formula  case  method  remark  initial-state Si 2p binding-energy shift from the perfect crystal (mean over 3 atoms 3.0 Å from the defect's centre) [eV]  initial-state Si 2p binding-energy shift from the perfect crystal (mean over 3 atoms 3.1 Å from the defect's centre) [eV]  initial-state Si 2p binding-energy shift from the perfect crystal (mean over 7 atoms 4.0 Å from the defect's centre) [eV]  initial-state Si 2p binding-energy shift from the perfect crystal (mean over 3 atoms 4.8 Å from the defect's centre) [eV]
silicon (Si)  pair made of Pt on a lattice site and Se on a lattice site (Pt_Si–Se_Si), q = +2  r²SCAN  such values missed their lab check; one k-point can split like atoms by about 0.3 eV; the frozen core may make Si's shifts 10 to 20% too large  1.32  0.85  0.59  0.49